First-principles data

CoB (110) deposited on Zn₂SnO₄ (001) [spinel (100)], lattice match 3 / r²SCAN+rVV10 with HSE06 band edges (remark: this method failed a lab check: a barrier's change between two metals on one substrate) / electron Schottky barrier 0.297 eV / hole Schottky barrier 2.52 eV
Pd₇Se₂ (101̄) deposited on MgSb₂O₆ (001) / r²SCAN+rVV10 with HSE06 band edges (remark: this method failed a lab check: a barrier's change between two metals on one substrate) / electron Schottky barrier 1.09 eV / hole Schottky barrier 2.18 eV
I4/m Ti5Se4(100) on P63mc AlN(11-20) / r²SCAN+rVV10 with HSE06 band edges (remark: this method failed a lab check: a barrier's change between two metals on one substrate) / electron Schottky barrier 2.65 eV / hole Schottky barrier 3.00 eV
hexagonal C (0001) deposited on AlN (101̄0) / r²SCAN+rVV10 with HSE06 band edges (remark: this method failed a lab check: a barrier's change between two metals on one substrate) / electron Schottky barrier 3.63 eV / hole Schottky barrier 2.01 eV
monolayer WSe2 on Ca2N / r²SCAN+rVV10 with HSE06 band edges (remark: this method failed a lab check: a barrier's change between two contacts, against spectra) / electron Schottky barrier 0.633 eV / hole Schottky barrier 1.12 eV
Ir (111) deposited on CdO (100), lattice match 2 / r²SCAN+rVV10 with HSE06 band edges (remark: this method failed a lab check: a barrier's change between two metals on one substrate) / electron Schottky barrier -0.779 eV / hole Schottky barrier 1.66 eV
V(110) on AlF3(01−12) (rhombohedral trifluoride structure) / r²SCAN+rVV10 with HSE06 band edges / electron Schottky barrier 3.22 eV
Tm (0001) deposited on Li₂ZrF₆ (101̄1), lattice match 2 / r²SCAN+rVV10 with HSE06 band edges (remark: this method failed a lab check: a barrier's change between two metals on one substrate; 4f levels left out) / electron Schottky barrier 1.07 eV / hole Schottky barrier 7.92 eV
Fd-3m ScNi2(100) on P63mc AlN(10-10) / r²SCAN+rVV10 with HSE06 band edges (remark: this method failed a lab check: a barrier's change between two metals on one substrate) / electron Schottky barrier 2.62 eV / hole Schottky barrier 3.03 eV
PtSn (101̄0) deposited on AlN (112̄0) / r²SCAN+rVV10 with HSE06 band edges (remark: this method failed a lab check: a barrier's change between two metals on one substrate) / electron Schottky barrier 2.98 eV / hole Schottky barrier 2.67 eV
R-3m HgIn(01-12) on Fd-3m Si(100) / r²SCAN+rVV10 with HSE06 band edges (remark: this method failed a lab check: a barrier's change between two metals on one substrate) / electron Schottky barrier 0.558 eV / hole Schottky barrier 0.558 eV
ZrGe₂ (001) deposited on NaCl (100), lattice match 2 / r²SCAN+rVV10 with HSE06 band edges (remark: this method failed a lab check: a barrier's change between two metals on one substrate) / electron Schottky barrier 2.12 eV / hole Schottky barrier 4.57 eV